Computed values

According to DFT-PBEsol, the band of the rock of CH3 bonded to Si (mixed with the symmetric Si-O stretch of O bonded to two Si; the highest in wavenumber of 3 such; 2 modes per cell) at the reacting site after the step O-H* + O-SiMe2(NMe2)* → (O)2SiMe2* + HNMe2 (earlier: SiMe2(NMe2)2 binds at O-H and loses NMe2 as HNMe2) on amorphous SiO2 slab bearing 4.1 OH per square nanometer of surface (cell area 1.5 nm²) (remark: not checked against measurements; one small patch, and a learned potential made the glass; the product may have lower forms) has an infrared intensity per cell for polarization perpendicular to the surface of 4.3 km/mol.